- SiGeAs2O (P2_1): DFT-PBEsol density 4.355 g/cc, average distance from each atom to its closest neighbor 1.982 Å, cell parameter a 6.038 Å, cell parameter along the b axis 6.092 Å, unit-cell edge length c 6.242 Å, lattice angle β of the conventional cell 117.7 °
- CuAgZn4In2Se8 (Amm2): DFT-PBEsol density 5.611 g/cc, average distance from each atom to its closest neighbor 2.459 Å, cell parameter a 8.148 Å, cell parameter along the b axis 8.140 Å, unit-cell edge length c 11.55 Å, average bond length from Cu to its 4 closest atoms 2.412 Å
- ScBS3 (R-3c): DFT-PBE density 2.593 g/cc, average distance from each atom to its closest neighbor 1.979 Å, cell parameter a 5.975 Å, unit-cell edge length c 18.88 Å, average S nearest-neighbor distance 1.821 Å
- AlCo3 (Pm-3m): DFT-PBEsol density 7.641 g/cc, average distance from each atom to its closest neighbor 2.502 Å, cell parameter a 3.538 Å, average bond length from Al to its 12 closest atoms 2.502 Å, average bond length from Co to its 12 closest atoms 2.502 Å
- Ni2HfTiO6 (R3): DFT-PBE density 6.725 g/cc, average distance from each atom to its closest neighbor 1.978 Å, cell parameter a 5.204 Å, unit-cell edge length c 13.89 Å, average bond length from Ti to its 6 closest atoms 2.008 Å, average bond length from Hf to its 6 closest atoms 2.109 Å
- TiWO4 (Pc): DFT-r2SCAN density 8.109 g/cc, average distance from each atom to its closest neighbor 2.002 Å, cell parameter a 4.918 Å, cell parameter along the b axis 4.883 Å, unit-cell edge length c 5.165 Å, lattice angle β of the conventional cell 102.5 °
- Mg2Cd4Te5S (Cm): DFT-r2SCAN density 4.946 g/cc, average distance from each atom to its closest neighbor 2.689 Å, cell parameter a 7.816 Å, cell parameter along the b axis 13.59 Å, unit-cell edge length c 7.815 Å, lattice angle β of the conventional cell 109.1 °
- SnGeBi2Sb2Te8 (Cm): PBE+D3(BJ) density 6.997 g/cc, average distance from each atom to its closest neighbor 2.996 Å, cell parameter a 27.54 Å, cell parameter along the b axis 4.321 Å, unit-cell edge length c 7.505 Å, lattice angle β of the conventional cell 95.39 °
- MgSnSi2O6 (C2/c): DFT-r2SCAN density 4.193 g/cc, average distance from each atom to its closest neighbor 1.734 Å, cell parameter a 9.966 Å, cell parameter along the b axis 9.084 Å, unit-cell edge length c 5.369 Å, lattice angle β of the conventional cell 105.9 °
- Mg3ZnSe2S2 (Cmmm): DFT-PBEsol density 4.048 g/cc, average distance from each atom to its closest neighbor 2.566 Å, cell parameter a 7.535 Å, cell parameter along the b axis 10.43 Å, unit-cell edge length c 3.763 Å, average bond length from S to its 6 closest atoms 2.644 Å
- Be10ZnCdO12 (P1): DFT-PBE density 3.925 g/cc, average distance from each atom to its closest neighbor 1.676 Å, cell parameter a 5.389 Å, cell parameter along the b axis 5.389 Å, unit-cell edge length c 7.686 Å, average bond length from Zn to its 4 closest atoms 1.964 Å
- CuGaI2Br2 (C2/m): PBE+D3(BJ) density 5.474 g/cc, average distance from each atom to its closest neighbor 2.694 Å, cell parameter a 12.92 Å, cell parameter along the b axis 3.886 Å, unit-cell edge length c 6.714 Å, lattice angle β of the conventional cell 100.3 °
- SiC7 (P-43m): DFT-PBE density 3.371 g/cc, average distance from each atom to its closest neighbor 1.633 Å, cell parameter a 3.809 Å, average bond length from Si to its 4 closest atoms 1.763 Å, average bond length from C to its 4 closest atoms 1.636 Å
- Sn3PbSeS3 (P4/mmm): DFT-r2SCAN density 5.944 g/cc, average distance from each atom to its closest neighbor 2.952 Å, cell parameter a 5.904 Å, unit-cell edge length c 5.918 Å, average bond length from Se to its 6 closest atoms 2.954 Å, average bond length from S to its 6 closest atoms 2.954 Å
- In3GaP3As (Pm): DFT-PBE density 4.691 g/cc, average distance from each atom to its closest neighbor 2.502 Å, cell parameter a 7.230 Å, cell parameter along the b axis 4.171 Å, unit-cell edge length c 7.245 Å, lattice angle β of the conventional cell 109.5 °
- In4Sb3P (P-43m): DFT-PBE density 5.254 g/cc, average distance from each atom to its closest neighbor 2.728 Å, cell parameter a 6.466 Å, average bond length from Sb to its 4 closest atoms 2.852 Å, average bond length from P to its 4 closest atoms 2.653 Å